{"formula": "iron platinum nickel nitride Fe2PtNiN", "sg": "P4/mmm", "case": "at 5 GPa", "xc": "GGA-PBEsol", "near-Fermi-level density of states (DOS, window half-width ≈ 0.2 eV) [states/eV per atom]": 0.831, "spin polarisation in the vicinity of the Fermi level [%]": -61.59, "largest atomic spin magnetic moment [Bohr magnetons]": 2.515, "magnetocrystalline anisotropy per atom (positive favours an easy axis over an easy plane) [meV atom⁻¹]": 0.289, "E_MCA/V (easy axis positive) [MJ/m³]": 4.333, "μ_orb of the most magnetic element [Bohr magnetons]": 0.031}
{"formula": "strontium silver arsenide SrAgAs", "sg": "P-6m2", "xc": "HSE", "near-Fermi-level density of states (DOS, window half-width ≈ 0.2 eV) [states/eV per atom]": 0.053, "shear modulus (VRH average) [GPa]": 29.47, "aggregate Young's modulus Y (VRH) [GPa]": 74.41, "C11 [GPa]": 122.5, "C12 [GPa]": 50.57, "C13 [GPa]": 14.40}
{"formula": "RuNiPtIn", "sg": "F-43m", "xc": "SOGGA", "near-Fermi-level density of states (DOS, window half-width ≈ 0.2 eV) [states/eV per atom]": 1.231, "⟨v_F⟩ [10⁵ m/s]": 1.746, "spin polarisation in the vicinity of the Fermi level [%]": -28.71, "largest atomic spin magnetic moment [Bohr magnetons]": 0.879}
{"formula": "MoCo2Al", "sg": "Fm-3m", "xc": "GGA-PBEsol", "near-Fermi-level density of states (DOS, window half-width ≈ 0.2 eV) [states/eV per atom]": 1.208, "⟨v_F⟩ [10⁵ m/s]": 2.054, "shear modulus (VRH average) [GPa]": 68.34, "aggregate Young's modulus Y (VRH) [GPa]": 185.6, "C11 [GPa]": 251.7, "C12 [GPa]": 201.4}
{"formula": "La2Ni2Au intermetallic", "sg": "Cmmm", "case": "-2.4% biaxial strain in the (001) plane, other dimensions held", "xc": "GAM", "near-Fermi-level density of states (DOS, window half-width ≈ 0.2 eV) [states/eV per atom]": 0.857, "energy relative to the unstrained structure [meV atom⁻¹]": 14.61, "mean in-plane stress (negative in compression) [GPa]": -3.558}
{"formula": "MoCrPt6 intermetallic", "sg": "P4/mmm", "xc": "BEEF-vdW", "near-Fermi-level density of states (DOS, window half-width ≈ 0.2 eV) [states/eV per atom]": 0.873, "spin polarisation in the vicinity of the Fermi level [%]": 48.11, "largest atomic spin magnetic moment [Bohr magnetons]": 3.219}
{"formula": "YFeC2", "sg": "P4/nmm", "xc": "HSE", "near-Fermi-level density of states (DOS, window half-width ≈ 0.2 eV) [states/eV per atom]": 0.340, "spin polarisation in the vicinity of the Fermi level [%]": 4.24, "largest atomic spin magnetic moment [Bohr magnetons]": 2.199}
{"formula": "Mo3Rh intermetallic", "sg": "Pm-3n", "xc": "SCAN+rVV10", "near-Fermi-level density of states (DOS, window half-width ≈ 0.2 eV) [states/eV per atom]": 1.217}
{"formula": "orthorhombic perovskite strontium molybdate(IV)", "sg": "Imma", "case": "+4.5% shear strain between [100] and [001]", "xc": "AM05+U", "remark": "doubtful", "near-Fermi-level density of states (DOS, window half-width ≈ 0.2 eV) [states/eV per atom]": 0.401}
{"formula": "scandium nickel aluminum germanide Sc2NiAl4Ge2", "sg": "I4/mmm", "xc": "MS-B86bl", "near-Fermi-level density of states (DOS, window half-width ≈ 0.2 eV) [states/eV per atom]": 0.344}
{"formula": "LaNi2Ge", "sg": "Cmcm", "case": "+1.6% biaxial strain in the (001) plane", "xc": "HSEsol", "near-Fermi-level density of states (DOS, window half-width ≈ 0.2 eV) [states/eV per atom]": 0.510}
{"formula": "Co3Pt2 intermetallic", "sg": "P-3m1", "case": "on the lattice of Co3Ni2", "xc": "LDA", "near-Fermi-level density of states (DOS, window half-width ≈ 0.2 eV) [states/eV per atom]": 1.879, "largest atomic spin magnetic moment [Bohr magnetons]": 0.618}
{"formula": "HoFe3Cu2", "sg": "P6/mmm", "xc": "PBEsol+SOC", "near-Fermi-level density of states (DOS, window half-width ≈ 0.2 eV) [states/eV per atom]": 1.747, "largest atomic spin magnetic moment [Bohr magnetons]": 3.413, "maximum on-site orbital magnetic moment (absolute value) [Bohr magnetons]": 3.989}
{"formula": "Pt2Sn3 intermetallic", "sg": "P21/m", "case": "+3% biaxial strain in the (010) plane, other dimensions held", "xc": "r²SCAN", "near-Fermi-level density of states (DOS, window half-width ≈ 0.2 eV) [states/eV per atom]": 0.399, "energy relative to the unstrained structure [meV atom⁻¹]": 24.00, "mean in-plane stress (negative in compression) [GPa]": 5.085}
{"formula": "Hf2S2Se4Ta", "sg": "P3m1", "case": "+0.8% uniaxial strain along [0001]", "xc": "r2SCAN+rVV10", "near-Fermi-level density of states (DOS, window half-width ≈ 0.2 eV) [states/eV per atom]": 0.287, "energy relative to the unstrained structure [meV atom⁻¹]": 0.120, "tension-positive uniaxial stress [GPa]": 0.295}
{"formula": "L21 Co2GaZr", "case": "-2% biaxial strain in the (001) plane", "xc": "rMS-RPBEl", "near-Fermi-level density of states (DOS, window half-width ≈ 0.2 eV) [states/eV per atom]": 0.375, "⟨v_F⟩ [10⁵ m/s]": 3.397, "spin polarisation in the vicinity of the Fermi level [%]": 92.27, "largest atomic spin magnetic moment [Bohr magnetons]": 0.698, "energy relative to the unstrained structure [meV atom⁻¹]": 8.839, "mean in-plane stress (negative in compression) [GPa]": -4.856}
{"formula": "cubic niobium-tin", "xc": "HISS", "near-Fermi-level density of states (DOS, window half-width ≈ 0.2 eV) [states/eV per atom]": 1.137}
{"formula": "Hf4ZrRh intermetallic", "sg": "P4/mmm", "case": "-0.5% uniaxial strain along [001]", "xc": "LDA", "near-Fermi-level density of states (DOS, window half-width ≈ 0.2 eV) [states/eV per atom]": 1.043}
{"formula": "FeCo3Al2 intermetallic", "sg": "P4/mmm", "case": "+1% uniaxial strain along [001], other dimensions held", "xc": "WC", "near-Fermi-level density of states (DOS, window half-width ≈ 0.2 eV) [states/eV per atom]": 0.366, "spin polarisation in the vicinity of the Fermi level [%]": 31.26, "largest atomic spin magnetic moment [Bohr magnetons]": 2.780, "magnetocrystalline anisotropy per atom (positive favours an easy axis over an easy plane) [meV atom⁻¹]": 0.037, "E_MCA/V (easy axis positive) [MJ/m³]": 0.514, "μ_orb of the most magnetic element [Bohr magnetons]": 0.066}
{"formula": "Nb2Mo5 intermetallic", "sg": "R-3m", "xc": "GGA-PBEsol", "near-Fermi-level density of states (DOS, window half-width ≈ 0.2 eV) [states/eV per atom]": 0.501}
{"formula": "FeSnPb intermetallic", "sg": "Ima2", "xc": "mBEEF", "near-Fermi-level density of states (DOS, window half-width ≈ 0.2 eV) [states/eV per atom]": 0.519, "spin polarisation in the vicinity of the Fermi level [%]": -15.03, "largest atomic spin magnetic moment [Bohr magnetons]": 2.487}
{"formula": "TiZn2Al5 intermetallic", "sg": "C2/m", "case": "+2% biaxial strain in the (010) plane", "xc": "GGA-PBEsol", "near-Fermi-level density of states (DOS, window half-width ≈ 0.2 eV) [states/eV per atom]": 0.350, "energy relative to the unstrained structure [meV atom⁻¹]": 7.011, "mean in-plane stress (negative in compression) [GPa]": 3.373}
{"formula": "As2SbSc4Se", "sg": "P2/m", "case": "+3.6% biaxial strain in the (001) plane, other dimensions held", "xc": "r²SCAN", "near-Fermi-level density of states (DOS, window half-width ≈ 0.2 eV) [states/eV per atom]": 0.321, "energy relative to the unstrained structure [meV atom⁻¹]": 31.70, "mean in-plane stress (negative in compression) [GPa]": 6.141}
{"formula": "Sc3As2S", "sg": "P-3m1", "xc": "GGA-PBEsol", "near-Fermi-level density of states (DOS, window half-width ≈ 0.2 eV) [states/eV per atom]": 0.298, "shear modulus (VRH average) [GPa]": 63.24, "aggregate Young's modulus Y (VRH) [GPa]": 155.6, "C11 [GPa]": 174.3, "C12 [GPa]": 48.50, "C13 [GPa]": 65.14}